Computed values

formula & space group & functional & result \\
\hline
O3-sodium chromite & R$\bar{3}$m & r²SCAN+U & hole mass (in the ab plane) 3.5 m_e; hole mass (along c) 4.5 m_e \\
C$_{18}$H$_{13}$N$_{3}$ & P$\bar{1}$ & r²SCAN+rVV10 & hole mass (at 10° from the normal to the ac plane) 3.1 m_e; hole mass (at 9° from c) 3.9 m_e; hole mass (at 11° from the normal to the bc plane) 41 m_e \\
Ra2Cu2O3 & C2/m & r²SCAN & hole mass (at 8° from c) 3.9 m_e; hole mass (along b) 6.8 m_e; hole mass (at 8° from the normal to the bc plane) 16 m_e \\
MnCrVO4 & Imma & r²SCAN+U & hole mass (along c) 2.8 m_e; hole mass (along a) 8.8 m_e; hole mass (along b) 9.4 m_e \\